Simulation summary

Ir$_4$Pt$_5$(100) slab (I4/mmm), 16.5 Å film by DFT-r2SCAN -> DOS near E$_F$ (about ±0.2 eV) 1.480 states/eV per atom
Ca$_2$Mg$_2$Ag$_5$Au$_3$In$_4$ (Cm) by DFT-PBEsol -> DOS near E$_F$ (about ±0.4 eV) 0.332 states/eV per atom, E$_{mix}$ (ref. CaMgAu$_4$In$_2$ and CaMgAg$_4$In$_2$, both R-3m) -6.402 meV per atom
HfIn$_2$ (P4/mmm), Ge substitutional on In (Ge$_{In}$), 1 in 16 by rMS-RPBEl -> DOS near E$_F$ (about ±0.4 eV) 0.659 states/eV per atom
Ca$_4$Cu (P-42$_1$c) by DFT-HSE06 -> DOS near E$_F$ (about ±0.4 eV) 0.766 states/eV per atom, Hill-averaged shear modulus G$_H$ 6.37 GPa, E$_{Hill}$ 17.35 GPa, C$_{11}$ 46.00 GPa, C$_{12}$ 10.17 GPa, C$_{13}$ 10.22 GPa
In6P5As (C2) by SevenNet-l3i5 (machine-learned potential) -> bulk elastic modulus 60 GPa
IrGeP (Pmn2$_1$), neutral Ge-on-P antisite defect (Ge$_{P}$), 24-atom cell by DFT-r2SCAN -> mean outward NN displacement Δr around the defect 0.086 Å, maximum atomic displacement in the host lattice 0.102 Å
RaMn$_2$O$_3$ (C2/m), Cr substitutional on Mn (Cr$_{Mn}$), 1 in 12 by r2SCAN0 -> calculated largest energy gap near the Fermi level 3.330 eV, calculated occupied-unoccupied gap 3.330 eV, M$_{tot}$ per cell 1 μB, maximum spin magnetic moment on a single atom 4.308 μB
Ta$_3$Ru$_2$Al (P4/mmm) by DFT-PBEsol -> calculated bandgap energy 0.00 eV
Al2O3 (P63/mmc), neutral Al vacancy (5-fold site), 40-atom cell by DFT-HSE06 -> calculated largest energy gap near the Fermi level 4.315 eV, calculated occupied-unoccupied gap 0.000 eV, M$_{tot}$ per cell 3 μB, maximum spin magnetic moment on a single atom 0.459 μB; vs experiment: undoped Al2O3 (phase not stated): band gap = 8.8 eV (direct)
TlI$_3$(001) slab (Pnma), 4.8 Å film by optPBE-vdW -> E$_{vac}$ − E$_{VBM}$ 6.20 eV
Ca$_2$PdCuAl$_4$(010) slab (Amm2), 10.4 Å film by HISS -> work function 3.76 eV
ordered MgSiP$_{1.5}$As$_{0.5}$ (C2), Te substitutional on P (Te$_{P}$) (site 2 of 2), 1 in 12 by DFT-PBEsol -> substitutional energy 1.25 eV
epsilon-FeSi (P213), Ag substituting for Fe, 1 in 32 by DFT (LDA) (remark: doubtful: it includes the strain energy of another functional's geometry) -> substitutional energy 4.88 eV
SnBi$_2$Sb (C2/m) by DFT-r2SCAN -> mean atomic volume 31.7 Å³ per atom
SrWO$_4$ (C2/c), Cd substitutional on W (Cd$_{W}$), 1 in 4 by HLE16 -> M$_{tot}$ per cell 4 μB, maximum spin magnetic moment on a single atom 0.842 μB
SrCaAg(110) slab (C2/m), 12.1 Å film by DFT (LDA) -> work function 1.65 eV